Within r²SCAN+rVV10, lithium and tantalum co-doped GaN, hexagonal BN-like polymorph with planarity enforced, 16.7% and 16.7% of cation sites respectively (zero pressure, one Ga32Li8Ta8N48 SQS) is found to have a N effective coordination number of 3.9 and an average bond length of N of 1.983 Å.
Within transition-state theory on RPBE-D3(0) on r²SCAN+rVV10 geometries, one B atom on suspended 1H-WS2 monolayer with a closest-spaced top–bottom pair of S vacancies (remark: not checked against measurements; bonds of the sheet break open; only between two bound sites, not for getting free; leaving the opening costs more; rough, by a factor of ten or more; no tunnelling) is found to have a common logarithm of the rate per second of passage over the barrier through the sheet, from where it lands, at 25 °C of -1.0 and a common logarithm of the rate per second of passage over the barrier through the sheet, from where it lands, at 400 °C of 6.8.
the pre-reactive complex for the silylation reaction RhCl3 + SiH2Cl2 → Rh(SiHCl2)Cl2 + HCl in the gas phase (singlet state) was studied in ωB97X-D3(BJ), where its rhodium–chlorine distance for the bond that the reaction cleaves equals 2.22 Å, its Mayer bond order of the reaction's scissile Rh–Cl bond equals 1.01, its hydrogen–silicon distance for the bond that the reaction cleaves equals 1.59 Å, its Mayer bond order of the reaction's scissile H–Si bond equals 0.59, its distance between the Rh and Si atoms that become bonded in the reaction equals 2.43 Å and its Mayer bond order of the new Rh–Si bond made by the reaction equals 0.47.
I elimination from SiIOC(CH3)(CHC(CH3)(O))* on Sc/Si-terminated ScSi(010), lattice axes ordered c < a < b, yielding SiOC(CH3)(CHC(CH3)(O))* + I* was studied in rev-vdW-DF2, where its Si-I bond length in the transition state (breaking bond) equals 3.16 Å, its modulus of the imaginary harmonic frequency of the transition structure on a rigid slab equals 31 cm-1, its total net Bader charge of the adsorbed species in the TS geometry equals -2.07 e and its ΔE_ZPE‡ for the forward reaction equals -0.01 eV.
Within HSE06 on r²SCAN geometries, an O atom (bonded to 3 Ga; 3.46 Å from the defect) at interstitial H (charge +1; as a hydroxyl; nearest metals Ga at 2.3 Å, In at 2.7 Å, Ga at 3.1 Å, In at 3.3 Å and Ga at 3.3 Å) in amorphous indium gallium oxide with an atomic In:Ga ratio of 1:2 (remark: such values missed their lab check; a learned potential made the glass) is found to have a ¹⁷O quadrupolar coupling constant C_Q of 5.46 MHz.
the first intermediate on the reaction profile for Mo-O bond breaking in water with H3PO4 as the etchant (MoO3 represented by the MoO2(OH)-OMoO2OH cluster) (2 further explicit waters, etchant at 1 mol/L, a path on which the metal first binds the new group; at this point: with the bond whole and a new group other than water on the metal) was studied in ωB97M-V/SMD//B3LYP-D4, where its Wiberg bond index of the Mo–O bond to the leaving group equals 0.59, its q_IAO(central Mo) equals 1.88 e and its q_IAO(leaving O) equals -0.79 e.
A La–B defect pair (La_Hf–B_Si) in zircon-type hafnium(IV) silicate (charge 0, atom: B with 4 O at 1.38 to 1.58 Å, part of the defect) was studied in r²SCAN ΔSCF (remark: such values missed their lab check, which had only other elements), where its B 1s XPS chemical shift vs. B on the Si site (q = -1) equals 1.13 eV, its initial-state contribution to the B 1s core-level shift relative to substitutional B on the Si site in charge state -1 equals 0.94 eV and its final-state contribution to the B 1s core-level shift relative to B on the Si site in charge state -1 equals 0.19 eV.
The reaction Si-N + HBr → Si-Br + H-N of one molecule with one Si-N bond in amorphous hydrogenated silicon-rich nitride (SiN:H) with 13 atomic percent hydrogen (simulation cell Si52N56H16) (at one 1.78 Å bond picked for a low transition state, with the attacked Si bonded to 3 N and 1 Si, and the leaving N to 3 Si at angles of 103° and 113° to the bond, before the molecule comes) was studied in r²SCAN+rVV10 (remark: the glass is a bond-switching model), where its Bader charge on the attacked Si atom equals 2.72 e and its net atomic charge of the leaving N from Bader analysis equals -2.29 e.
One Ar atom in amorphous-phase MgSiO3 (at one cell's bottleneck, in a ring of 3 Mg, 3 Si and 6 O atoms, centred 1.05 Å from the nearest atom of the undisturbed glass, closest contact Ar to Mg 2.29 Å) was studied in PBE0-D3(BJ) on r²SCAN+rVV10 geometries (remark: not checked against measurements; a learned potential made the glass; bonds of the glass change; a lower path may be missing), where its percolation barrier for permeation through the glass, measured from the free gas equals 3.68 eV and its diffusion barrier (highest point on the lowest-barrier path through the glass, relative to the lowest-energy site) equals 3.46 eV.
Within hybrid DFT (HSE06), substitutional Ni on the Si site (Ni_Si) in sinoite (disilicon dinitride oxide) (charge 0, spin 2, about C1 symmetry, nucleus: N with 2 Si at 1.69 Å and 1 Ni at 1.85 Å, 1.85 Å from the atom with the most spin) is found to have a local p-channel spin population (PAW-sphere projection) of 0.188 electrons.
Within ωB97M-V//r²SCAN+rVV10, the ligand transfer F* + SnCl4 → Cl* + SnFCl3, which hands Cl to a top Zr atom (originally bonded to 5 F and 3 O) on m-ZrO2(-111) fluorinated to 18.0 F per nm² (cell area 1.33 nm²) (remark: r2SCAN+rVV10 missed its lab check on barriers; a higher saddle may lie on the way; the saddle may be that of another motion; the starting site has a lower form; the surface is metastable, as it has a lower form) is found to have a forward activation barrier starting from the adsorbed reactant of 0.60 eV, a transition state energy with respect to the separated reactants of 0.01 eV and an Ea,rev (from the adsorbed products) of 0.06 eV.
Within ωB97M-V/C-PCM//B3LYP-D4, the rupture of the Si–N bond of SiF3-N(SiH3)2 (a model cluster for silicon nitride) by a water molecule with the aid of the F⁻ anion in aqueous solution (with 3 extra explicit water molecules and 1 M etchant, via an associative route) (remark: this method missed its lab check; another of the molecules may react from a side branch more easily; ωB97M-V's Si-N barriers are far below those from measured etch rates) is found to have a Gibbs free energy barrier at 25 °C (largest rise from the reactants or any preceding minimum) of 62.5 kJ mol⁻¹.
Within hybrid DFT (HSE06), wurtzite GaN with 8.33% of the anions replaced by P (Ga48P4N44 supercell, cell shape and volume relaxed to zero stress) (remark: not checked against measurements) is found to have an a-axis lattice constant of 3.240 Å and a lattice parameter c of 5.270 Å.
A surface Ta atom (bonded to 10 Ta, and to Cl and Ta of the adsorbate; 0.1 Å above the adsorbate-free surface's top heavy atom; one of 2 alike) beside reacted TaCl5 (split into Cl3Ta (on Ta) and 2 × Cl (on Ta)) on bare Ta(110) surface (adsorbed at an areal density of 0.81/nm²) was studied in r²SCAN ΔSCF on r²SCAN+rVV10 geometries (remark: its lab check passed, but had no case like this; other products may be lower), where its Ta 4f7/2 binding energy (referenced to the Fermi level, calibrated to one measured line) equals 22.07 eV, its ΔEB(Ta 4f7/2) relative to the substrate line equals 0.50 eV, its initial-state contribution to the substrate-referenced tantalum 4f7/2 binding-energy shift equals 0.58 eV and its core-hole screening contribution to the Ta 4f7/2 BE shift relative to the substrate signal equals -0.08 eV.
Within r²SCAN on HSE06 geometries, an Y–Hf defect pair (Y_La–Hf_La) in A-type lanthanum sesquioxide (0 charge state, S = 1/2, symmetry close to C1) is found to have a spin population summed over all Hf atoms of 0.00 electrons, a spin population summed over all La atoms of 0.50 electrons, a spin population summed over all O atoms of 0.43 electrons and a spin population summed over all Y atoms of 0.06 electrons.
perovskite BaTiO3:Mg,Nb (1 Mg_Ti + 2 Nb_Ti per 8 f.u.) (stress-free Cm structure, most stable atomic arrangement found) was studied in r²SCAN+rVV10 (remark: not checked against measurements), where its average Ba bond length equals 2.850 Å, its shortest Ba bond length equals 2.743 Å, its effective coordination number (ECoN) of Ba equals 11.9, its maximum deviation of barium from its ideal crystallographic position equals 0.13 Å, its average Mg bond length equals 2.109 Å and its shortest Mg bond length equals 2.097 Å.